crystal & system & theory & remark & vacuum work function [eV] \\
\hline
ZnSiSe$_{3}$ & 2D form & revPBE & doubtful & 4.88 \\
carbon & 2D form, under an in-plane biaxial strain of +3.2% & SCAN & doubtful & 4.52 \\
lanthanum dibromide & 2D form, under an in-plane biaxial strain of +4% & r2SCAN+D3(BJ) & - & 3.90 \\
GeBiSbTe4 & two-dimensional crystal, strained +4.8% along both in-plane axes & DFT-LDA & doubtful & 5.69 \\